Calculations on Y3CdAlS7 in No. 173 with DFT (PBEsol) yield an E_f of -1.64 eV/atom.
Calculations on the (010) surface plane of cadmium metavanadate (CdV2O6) in No. 12 (5.4 Å film) with DFT (PBEsol) yield a γ_surf of 0.41 J/m2.
Calculations on a two-dimensional structure of CdTeMoO6 in No. 113 (1 layer) with HSE06@PBE yield a VBM depth below vacuum of 8.95 eV.
With DFT (PBE), we obtain for Ge2Si3C3Sn2 in No. 160 a density of states within about 0.4 eV of the Fermi energy of 0.106 states/eV per atom.
Calculations on a neutral vacancy on the copper sublattice (site 1 of 2) in copper germanium selenide (Cu2GeSe3) in No. 9 (36-atom cell, from the pure elements) with RPBE (remark: doubtful: it includes the strain energy of another functional's geometry) yield a defect formation energy of -0.40 eV.
With rSCAN, we obtain for a sheet of MoSeTe in P63mc (1 layer) (remark: doubtful) an electron affinity of 3.48 eV.
With DFT (r2SCAN), we obtain for a neutral vacancy on the germanium sublattice in MoGeSi in No. 107 (27-atom cell, from the pure elements) a defect formation energy of 2.54 eV.
With optB88-vdW, we obtain for In6Te7Se in No. 160 (far pair) (remark: doubtful) a density of states within about 0.4 eV of the Fermi energy of 0.259 states/eV per atom.